DD-r2SCANH run on MnLi2F5 in #15, neutral fluorine monovacancy (next to 3 Li and 1 Mn), simulation box of 32 atoms (remark: doubtful) finished: calculated largest eigenvalue gap in the neighborhood of the Fermi level = 5.366 eV
r2SCAN run on A15 Nb3Ge, rhodium replacing germanium, 12.5% Rh-doped finished: unit-cell edge length a = 5.146 angstrom, average bond length at the dopant site (12 nearest neighbors) = 2.891 angstrom, per-atom volume change ΔV/V_0 = -0.101 %
HSE12 run on scheelite-type VScO4, sodium replacing scandium, site fraction 1/4 finished: calculated energy of the lowest unoccupied state relative to the highest occupied state = 1.994 eV, total spin magnetic moment of the cell = 2 μ_B, max. atomic spin moment m_s = 0.688 μ_B
vdW-DF3-opt2 run on MoRu3Al2 in P4/mmm, (101) surface, 8.5 Å film finished: E_vac − E_F = 4.47 eV